Simulation summary

Formula; Symmetry; Case; Theory; Remark; Result
Bi4AlGa3O12; P2; -; PBEsol; -; mean electron effective mass 0.34 electron masses
AlGaBN3; Cc; neutral Al_N center (site 1 of 3), cell size N_atoms = 36; DD-PBE0; doubtful; calculated widest gap near the Fermi level 1.762 eV
CuRh2Ge; Fm-3m; neutral Cu_Ge center, 32-atom supercell, referenced to the pure elements; LDA; doubtful: it includes the strain energy of another functional's geometry; formation energy 1.84 eV
BiTiHf; Pnma; -; r2SCAN+SOC; -; density of states within about 0.4 eV of the Fermi level 0.731 states/eV per atom